DFT results

MoSi2 (space group I4/mmm), C11b structure, in shear on (013) along [100], other stresses relaxed by r²SCAN → length of the most stretched Mo–Si bond at 17.5% shear strain 2.900 Å, length of the most stretched Mo–Si bond at 20% shear strain 2.982 Å, length of the most stretched Mo–Si bond at 21% shear strain 3.019 Å, length of the most stretched Mo–Si bond at 21.9% shear strain 3.054 Å, length of the most stretched Mo–Si bond at 22.8% shear strain 3.102 Å, length of the most stretched Mo–Si bond at 24.5% shear strain 3.231 Å